crystal	space group	case	theory	remark	result
the reaction CH3C(C)CC(CH3)CO* → CH3C(C)CCCH3* + CO* on Ru(10-11)	-	-	optB88-vdW//rev-vdW-DF2	not checked against measurements	reaction energy with each species adsorbed separately -0.37 eV
pristine W(110)	-	reaction Mo(cht)(CO)3 → Mo(cht)(CO)3* (between the inhibitors; Mo(cht)(CO)3 = tricarbonyl(cycloheptatriene)molybdenum) at a full inhibitor layer of 3-hexyne (bound by hexyne → C6H9* + ½ H2; 3.4 per nm²), less one molecule per cell,, 1.48 nm² supercell	rev-vdW-DF2//r2SCAN+rVV10	not checked against measurements	energy of the adsorbed products relative to the separated reactants -2.94 eV
SiClF2 adsorbed on Si-terminated C49-TiSi2(021) (axes a < c < b)	-	-	rev-vdW-DF2	this method missed its lab check	formation energy relative to HF(g), SiH4(g), HCl(g) and H2(g) -4.03 eV
cubic iridium	Fm-3m, no. 225	monovacancy, enlarged supercell, N = 256 sites	DFT (r2SCAN)	this method missed its lab check on diffusion in compounds, but not in pure metals	defect formation energy 1.62 eV
amorphous SiO2 surface at a coverage of 4.1 F atoms per nm²	-	Cl atom (in BCl2; bonded to B; one of 2 alike) of reacted BCl3 (split into BCl2 (on O) and Cl (on Si)), adsorbed at an areal density of 0.69/nm²	r2SCAN+rVV10	one small patch, and a learned potential made the glass; the surface is metastable, as it has a lower form; other products may be lower	d(Cl–B) 1.74 Å; height above the topmost non-hydrogen atom of the adsorbate-free surface 1.5 Å
dissociative ionization of gaseous AlH2(OH2) by electron impact to give AlH2 + H2O⁺ + 2 e⁻	-	-	CCSD(T)//ωB97X-D3(BJ)	not checked against measurements	thermodynamic energy threshold E_thr at 0 K 13.16 eV
gaseous SiI	-	name: iodosilylidyne radical	binary-encounter-Bethe (BEB) theory on Hartree-Fock orbitals with an ωB97M-V threshold	not checked against measurements	total EI cross section (50 eV) 9.65 Å²; total EI cross section (70 eV) 9.26 Å²; total EI cross section (100 eV) 8.29 Å²; total EI cross section (200 eV) 5.85 Å²; total EI cross section (500 eV) 3.14 Å²; total EI cross section (1000 eV) 1.83 Å²
hexagonal Pt2Si3	P6_3/mmc, no. 194	after r2SCAN structural relaxation	HSE06 + Boltzmann transport with a constant mean free path	the same calculation in r2SCAN missed its lab check	effective carrier density derived from the magnitude of the averaged Hall coefficient at 295 K 3.77 ×10²² cm⁻³; μH(295 K) per nm of mean free path 1.25 cm²/(V s)
CuAl2	I4/mcm	F migration by the interstitial mechanism	r2SCAN+rVV10 on rescaled r2SCAN geometries	not checked against measurements	[001] migration barrier ΔE_mig without zero-point vibrational energy (ZPVE) 0.28 eV; migration energy Em along [001] including r2SCAN ZPE 0.24 eV
tetragonal Hf2Pd	I4/mmm, no. 139	after r2SCAN structural relaxation	r2SCAN + spin-orbit coupling + Boltzmann transport with a constant mean free path	not checked against measurements	transverse orbital magnetoresistance Δρ/ρ at Bλ = 100 T nm (averaged over three axes) 0.50 %; transverse orbital magnetoresistance Δρ/ρ at Bλ = 1000 T nm (averaged over three axes) 20 %; orbital magnetoresistance with field parallel to current (average of three axes, B times mean free path = 100 T nm) 0.24 %; orbital magnetoresistance with field parallel to current (average of three axes, B times mean free path = 1000 T nm) 11 %
interstitial F in amorphous In-Ga-Zn oxide (In:Ga:Zn = 2:1:3)	-	at a site where it rests at charge -1 as a fluoride ion, with F bonded to In at 2.15 Å, In at 2.17 Å, In at 2.62 Å, Fermi level at the conduction band minimum, against ½F2	DFT (r2SCAN)	a learned potential made the glass; not checked against measurements; one site in one model	charged-state formation energy (q = -1) -3.50 eV
Si:Hf0.5Zr0.5O2 in the antipolar Pbca phase, 6.25 cation% Si	-	lattice-matched to the polar phase's (001) plane under -2% biaxial strain, own minimum-energy orientation, cation disorder from a single Hf15Zr15Si2O64 SQS	r2SCAN+rVV10	-	unit-cell volume per cation site 32.53 Å^3; mean of the two in-plane normal stresses (positive in tension) -3.7 GPa
solid Sc(C8H17N2)3 (C8H17N2 has SMILES CC[N-]C(C)=NC(C)(C)C)	-	molecular crystal, space group P21/c, 4 formula units per primitive cell, hypothetical packing copied from the Gd analogue	r2SCAN-D4//rev-vdW-DF2	the same calculation in rev-vdW-DF2 missed its lab check on differences between like compounds	static energy of sublimation ΔE_sub, phonons and molecular vibrations excluded 125.5 kJ/mol; subl. enthalpy (298 K, ΔE_static − 2RT approximation) 120.5 kJ/mol; D4 vdW part of the vibrationless sublimation energy 96.0 kJ/mol
the gas-phase reaction Al(acac)Cl2 → Al(acac)Cl + Cl	-	acac: acetylacetonate	a collision-limit estimate on ωB97M-V//PBE0-D3(BJ) with Lindemann falloff	not checked against measurements	log10 of the upper-bound rate coefficient in s⁻¹ (300 °C, 100 Pa N2 buffer gas) -30.6
reaction Al(N(CH3)2)F2* → AlF2* + N(CH3)2* on Al/Ir-terminated IrAl(110)	-	-	optB88-vdW//rev-vdW-DF2	the same calculation in rev-vdW-DF2 missed its lab check	transition-state energy relative to the adsorbed reactant 1.00 eV; apparent activation energy relative to the gas-phase reactant -1.73 eV
tetragonal (P42/nmc) Hf0.25Zr0.75O2 with uncompensated vacancies on 3.12% of the O sites	-	stress-free, one quasi-random Zr24Hf8O62 cell	DFT (PBEsol)	not checked against measurements	smallest pseudocubic lattice constant 5.058 Å; intermediate pseudocubic lattice parameter 5.058 Å; pseudocubic long-axis length 5.164 Å
otherwise saturated Cl/Si(001)-(2×1) surface	-	reaction PCl3(g) → PCl2* + Cl* (dissociative adsorption) at the two atoms of one dimer (bare Si and bare Si), 2.36 nm² supercell	HSE06-D3(BJ)//r2SCAN+rVV10	its k-points omit Γ, so the gap may be too wide	calculated thin-slab band gap with surface states for the starting surface 1.56 eV; highest occupied orbital energy E_HOMO of the unreacted slab (vacuum level at zero) -6.31 eV; position of the initial slab's lowest empty electronic state relative to E_vac -4.75 eV; calculated gap between the highest occupied and lowest unoccupied levels of the thin slab at the transition state (surface states included) 1.51 eV; calculated thin-slab band gap including surface states with the products adsorbed 2.28 eV
cubic BAs	F-43m	Si on As's site, charge -1	DFT (r2SCAN)	-	Si–B distance to the 4 nearest B neighbors 2.03 Å; radial force constant kr between Si and each of its 4 nearest B neighbours 9.1 eV/Å²
acac adlayer on mixed Al/Sc-terminated Al3Sc(111)	-	1.16 nm² cell, acac: acetylacetonate	rev-vdW-DF2	-	work function at a coverage of 0.9 per nm² 3.80 eV; mean Bader charge per adsorbate at 0.9 per nm² -2.33 e; work function at a coverage of 1.7 per nm² 3.61 eV; mean Bader charge per adsorbate at 1.7 per nm² -2.34 e; work function at a coverage of 2.6 per nm² 3.42 eV; mean Bader charge per adsorbate at 2.6 per nm² -2.32 e
reaction Mo((CH3)3CN)2(NH2)* → Mo((CH3)3CNH)((CH3)3CN)(NH)* on Mo/N-terminated β-Mo2N(001)	-	-	optB88-vdW//rev-vdW-DF2	the same calculation in rev-vdW-DF2 missed its lab check; the program warned about an electronic state	transition-state energy relative to the adsorbed reactant 1.39 eV
a-Si4O5N2	-	one Ne atom, at rest in the lowest-energy site of one cell, centered 2.85 Å from the nearest atom of the pristine glass, shortest contact Ne–O 2.87 Å	r2SCAN+rVV10	a learned potential made the glass	rigid-host harmonic ω_max of the guest 100 cm-1; harmonic wavenumber ν̃ of the 2nd highest guest mode in a rigid glass matrix 60 cm-1; 3rd highest harmonic vibrational wavenumber of the guest in the rigid glass 40 cm-1
transition state of the gas-phase ligand exchange SiH3N(CH3)2 + Al(C2H5)3 → SiH3CH2CH3 + Al(N(CH3)2)(C2H5)2	-	via the spin-singlet route	ωB97X-D3(BJ)	-	length of the breaking Si–N bond 1.97 Å; MBO of the breaking Si–N bond 0.61; length of the breaking Al–C bond 2.20 Å; MBO of the breaking Al–C bond 0.45; length of the forming Si–C bond 2.13 Å; Mayer's bond order for the nascent silicon-carbon bond 0.67
the gas-phase dissociative ionization e⁻ + SiCp → Si⁺ + Cp + 2 e⁻	-	-	CCSD(T)//ωB97X-D3(BJ)	not checked against measurements	thermodynamic energy threshold E_thr at 0 K 11.11 eV
zinc blende AlN doped with 20.8% B on the cation sites	-	fully relaxed, single Al38B10N48 SQS	DFT (PBEsol)	not checked against measurements	ΔE vs. wurtzite (B4) 49.2 meV per formula unit
4H-carborundum	-	substitutional Zr on the Si site, energetically preferred configuration in each charge state	hybrid DFT (HSE06)	not checked against measurements	relaxation volume of the defect with charge 0 10.6 Å^3; dE_f/dε for biaxial strain in the (001) plane, tension positive, q = 0 -326 meV/%; formation energy change per unit tensile strain under [100] uniaxial stress, defect charge 0 -129 meV/%
tantalum on the lithium sublattice at the 180-degree (11-20) domain wall in R3c-phase LiTaO3	-	for the Y wall, with a charge-+4 defect at (0.25, 0.25, 0.25) in rhombohedral coordinates of the non-polar parent and a wall defect density of 1 per 81 Å²	PBEsol on r2SCAN+rVV10 geometries	not checked against measurements; the periodic cell distorts the wall's potential step; uncorrected for its images' field, which can attract the wall	defect binding energy at the domain wall, where positive values favour binding 0.033 eV; absolute domain-to-domain energy difference of the defect 0.000 eV
breakdown of CCHC already adsorbed on nickel (111) into CHC* and adsorbed C	-	-	harmonic transition-state theory on r2SCAN+rVV10//rev-vdW-DF2	the same calculation in rev-vdW-DF2 missed its lab check on barriers	log10 k_fwd (s⁻¹) at 200 °C 1.1; log10 k_fwd (s⁻¹) at 300 °C 3.3; log10 k_fwd (s⁻¹) at 400 °C 4.8; log10 of the site-normalized backward rate constant in s⁻¹ at unit coverages, 300 °C 4.5
amorphous Ga2O3	-	O atom (bonded to 3 Ga; 3.57 Å from the defect) at interstitial H (charge -1; as a hydroxyl; nearest metals Ga at 2.4 Å, Ga at 2.5 Å, Ga at 2.5 Å, Ga at 2.6 Å and Ga at 2.7 Å)	LAK on r2SCAN geometries	such values missed their lab check; a learned potential made the glass; metals trap two of the electrons, and in HSE06 such forms are almost never as stable as charge +1; includes a lasting rearrangement of the glass	¹⁷O QCC (C_Q) 4.67 MHz
aqueous-phase H3PO4 attack cleaving the B–O linkage of a B(OH)2-OSi(OH)3 cluster representing borosilicate glass	-	plus 3 explicit H2O, etchant conc. 1 M, proceeding associatively	LC-ωPBE-D3(BJ)/SMD//B3LYP-D4	this method missed its lab check	free energy of activation ΔG_act (25 °C, max. rise from reactants or any prior minimum) 48.9 kJ/mol; per-bond log10 TST rate (rate in s⁻¹) for 1 M etchant at T = 25 °C 4.2
amorphous In-Ga-Zn oxide (In:Ga:Zn = 4:2:3)	-	O atom (bonded to 3 In and 1 Ga; to 3 In without the defect; 2.63 Å from the defect) at interstitial H (charge -1; as a hydroxyl; nearest metals Ga at 2.4 Å, Zn at 2.5 Å, Ga at 2.8 Å, Ga at 2.9 Å and In at 3.0 Å)	HSE06 on r2SCAN geometries	such values missed their lab check; a learned potential made the glass; it may ionize in a larger cell; metals trap two of the electrons, and in HSE06 such forms are almost never as stable as charge +1; includes a lasting rearrangement of the glass	¹⁷O QCC (C_Q) 3.71 MHz
Au segregated at the Σ9 (221)[1-10] symmetric tilt grain boundary in fcc Cu	-	solute concentration at the boundary of 1 atom/0.77 nm²	DFT (PBEsol)	the same calculation in r2SCAN missed its lab check	energy change on moving the solute from a substitutional site in bulk Cu to the most stable segregation site -0.22 eV
Ge(100) (2×1) dimer surface, one OH and one H per dimer, OH on the same-side atom of successive dimers	-	reaction O-H* + GaMe3 → O-GaMe2* + CH4 (first ligand exchange), 1.28 nm² surface cell	transition-state theory on ωB97M-V//r2SCAN+rVV10 with a CCSD(T) cluster correction	r2SCAN+rVV10 missed its lab check on barriers	log10 k (s⁻¹) for barrier crossing from the adsorbed state, 400 °C 4.4